Simulation summary

- rock-salt TiC in Fm-3m, +0.5% uniaxial strain along [110]: r2SCAN softest optical mode frequency at q = 0 (negative if unstable) 504.3 cm^-1
- SrRh3Ga2 in P6/mmm: rev-vdW-DF2 softest optical mode frequency at q = 0 (negative if unstable) 55.84 cm^-1
- Rb₂NaP in P6₃/mmc, #194: HSE06 softest optical mode frequency at q = 0 (negative if unstable) 50.73 cm^-1
- Ge₃Si₅ in I-42m, #121: HSE06 softest optical mode frequency at q = 0 (negative if unstable) 116.2 cm^-1
- Ca4BiTe2Br in I4/mmm: PBEsol softest optical mode frequency at q = 0 (negative if unstable) 48.68 cm^-1
- Ti₃Mn in Immm, #71: PET-OMAD-S (machine-learned potential) softest optical mode frequency at q = 0 (negative if unstable) 155.0 cm^-1
- Rb₃RhH₆ in Fm-3m, #225, -1.6% axial strain in the [110] direction: PBEsol softest optical mode frequency at q = 0 (negative if unstable) 75.76 cm^-1, average high-frequency dielectric constant 3.569, n_avg (long-wavelength limit, mean over directions) 1.889
- Cu₂GaAlO₂Se₂ in C2, #5: PBEsol softest optical mode frequency at q = 0 (negative if unstable) -79.58 cm^-1
- Hf₂VMo₂ in R-3m, #166, +2.4% axial strain in the [11-20] direction: r2SCAN softest optical mode frequency at q = 0 (negative if unstable) 119.6 cm^-1
- Tl₃ClBr₂ in P-3m1, #164: PBEsol+SOC softest optical mode frequency at q = 0 (negative if unstable) 29.16 cm^-1
- Zn₂STe in R3m, #160, shear strain of +1.8% between the [0001] and [1-100] directions: r2SCAN softest optical mode frequency at q = 0 (negative if unstable) 36.86 cm^-1
- Mg2Hf2AsP3 in Pm: r2SCAN softest optical mode frequency at q = 0 (negative if unstable) 64.58 cm^-1
- ZnSiO₃ in Pm-3m, #221: MACE-MPA-0 (machine-learned potential) softest optical mode frequency at q = 0 (negative if unstable) -107.2 cm^-1
- Zn3Sc2Os in P4/mmm: HSE06 softest optical mode frequency at q = 0 (negative if unstable) 71.05 cm^-1
- ZnAu₂Sn in Pm, #6: SevenNet-l3i5 (machine-learned potential) (remark: doubtful: it relaxed to a cell whose proportions differ from the given one's by over 8%) softest optical mode frequency at q = 0 (negative if unstable) 37.28 cm^-1
- MgTlO₆I in P312, #149: PBEsol softest optical mode frequency at q = 0 (negative if unstable) 91.34 cm^-1